Computed values

rev-vdW-DF2 gives Hf4Ni7PdSn4 in P-43m (remark: doubtful: it includes the strain energy of another functional's geometry) an E_mix (ref. HfPd2Sn and HfNi2Sn, both Fm-3m) of 10.62 meV per atom.